Simulation summary

- ZrS2 in R-3m, sheet, 5 layers: HSE06+D3 effective mass of electrons 0.49 m0
- Au8Ag in I4/mmm, (110) slab, 6.1 Å thick film: DFT-PBEsol (remark: doubtful) DOS near EF (about ±0.2 eV) 0.322 states/eV per atom
- LaYCu2Si2 in P-3m1, (11-20) surface, 8.3 Å film: HSE12s+SOC (remark: doubtful: the cells may differ in a second way, such as a distortion that only some of them made, so their differences needn't come from the stated change) E_vac − EF 3.47 eV
- NbMo4Cr in P4/mmm: DFT (LDA) DOS near EF (about ±0.2 eV) 0.662 states/eV per atom
- Mg2BiVO6 in Cmcm, point defect Cl_{O} (4-fold site), on 1 of 24 sublattice sites: DFT-PBEsol (remark: doubtful: the moment doesn't fit the electron count, so bands are partly filled on this k-mesh) total spin magnetic moment of the cell 0.576 μ_B, max. atomic spin moment ms 0.160 μ_B
- PbO2 in Pnma, Re substituting for Pb, 1 in 8: DFT-HSE06 DOS near EF (about ±0.4 eV) 0.064 states/eV per atom
- VCu2 in I4/mmm, (100) surface, 8.8 Å film: DFT-r2SCAN surface energy 2.13 J/m2
- SrCa2Zn9 in C2/m, Hg substituting for Zn (site 3 of 3), 1 in 27: DFT-PBEsol DOS near EF (about ±0.4 eV) 0.423 states/eV per atom